First-principles data

Cl-transfer step from adsorbed SiH₃Cl to the W(110) surface, SiH₃Cl* → SiH₃* + Cl* / harmonic transition-state theory on r2SCAN+rVV10//rev-vdW-DF2 (remark: the same calculation in rev-vdW-DF2 missed its lab check on barriers; it probably has a faster way to split; only an estimate, as no saddle converged) / log10(k1/s⁻¹), forward step, T = 200 °C: 9.8 / log10(k1/s⁻¹), forward step, T = 300 °C: 10.4 / log10(k1/s⁻¹), forward step, T = 400 °C: 10.8 / 300 °C reverse rate constant per site at unit coverages, log10(k/s⁻¹): 3.3 / log10 of the fraction of gas-phase collisions with the surface that lead to reaction at 300 °C: 0.0
elementary step CH₃C(CH)N* + * → CH₃CN* + CH* on Ni(111) / harmonic transition-state theory on optB88-vdW//rev-vdW-DF2 (remark: the same calculation in rev-vdW-DF2 missed its lab check on barriers) / log10(k1/s⁻¹), forward step, T = 200 °C: 3.9 / log10(k1/s⁻¹), forward step, T = 300 °C: 5.6 / log10(k1/s⁻¹), forward step, T = 400 °C: 6.8 / 300 °C reverse rate constant per site at unit coverages, log10(k/s⁻¹): 3.9
Cl-transfer step from adsorbed SiCl₂(CH₃)₂ to the Ru(0001) surface, SiCl₂(CH₃)₂* → SiCl(CH₃)₂* + Cl* / harmonic transition-state theory on rev-vdW-DF2 (remark: this method missed its lab check on barriers) / log10(k1/s⁻¹), forward step, T = 200 °C: 6.2 / log10(k1/s⁻¹), forward step, T = 300 °C: 7.3 / log10(k1/s⁻¹), forward step, T = 400 °C: 8.0 / 300 °C reverse rate constant per site at unit coverages, log10(k/s⁻¹): -7.3 / log10 of the fraction of gas-phase collisions with the surface that lead to reaction at 300 °C: -3.3
the reaction AlH(iPr-amd)* → Al(iPr-amd)* + H* on Cu(111), iPr-amd: N,N'-diisopropylacetamidinate / harmonic transition-state theory on rev-vdW-DF2 (remark: this method missed its lab check on barriers) / log10(k1/s⁻¹), forward step, T = 200 °C: 12.8 / log10(k1/s⁻¹), forward step, T = 300 °C: 12.9 / log10(k1/s⁻¹), forward step, T = 400 °C: 13.0 / 300 °C reverse rate constant per site at unit coverages, log10(k/s⁻¹): 11.7
surface reaction SiFI_ads → SiI_ads + F_ads on C54-type TiSi₂(131) terminated by both Si and Ti atoms (axis convention a < b < c) / harmonic transition-state theory on rev-vdW-DF2 (remark: this method missed its lab check on barriers) / log10(k1/s⁻¹), forward step, T = 200 °C: 11.6 / log10(k1/s⁻¹), forward step, T = 300 °C: 11.8 / log10(k1/s⁻¹), forward step, T = 400 °C: 12.0
reaction Rh(CH2CHCCH2)(Cp)* → Rh(Cp)* + CH2CHCCH2* on Rh(111) / harmonic transition-state theory on optB88-vdW//rev-vdW-DF2 (remark: the same calculation in rev-vdW-DF2 missed its lab check on barriers) / log10(k1/s⁻¹), forward step, T = 200 °C: 11.7 / log10(k1/s⁻¹), forward step, T = 300 °C: 11.9 / log10(k1/s⁻¹), forward step, T = 400 °C: 12.0 / 300 °C reverse rate constant per site at unit coverages, log10(k/s⁻¹): 11.8
breakup of surface-bound Hf(NH) into an adsorbed HfN fragment and one hydrogen adatom on the hafnium/nitrogen-terminated (100) face of HfN / harmonic transition-state theory on rev-vdW-DF2 (remark: this method missed its lab check on barriers; the program warned about an electronic state; the barrier may be too low, as DFT didn't follow the whole path) / log10(k1/s⁻¹), forward step, T = 200 °C: 3.5 / log10(k1/s⁻¹), forward step, T = 300 °C: 5.0 / log10(k1/s⁻¹), forward step, T = 400 °C: 6.1 / 300 °C reverse rate constant per site at unit coverages, log10(k/s⁻¹): 5.0
ALD surface step Ti(C₂H₅)(CH₃)Cl₂* + H* → Ti(CH₃)Cl₂* + C₂H₆* on the Al-terminated γ-TiAl(110) slab / harmonic transition-state theory on r2SCAN+rVV10//rev-vdW-DF2 (remark: the same calculation in rev-vdW-DF2 missed its lab check on barriers; a much lower path may exist; the slab's lower magnetic state isn't used) / log10 of the site-normalized forward rate constant in s⁻¹ at unit coverages, 200 °C: -2.0 / log10 of the site-normalized forward rate constant in s⁻¹ at unit coverages, 300 °C: 0.7 / log10 of the site-normalized forward rate constant in s⁻¹ at unit coverages, 400 °C: 2.7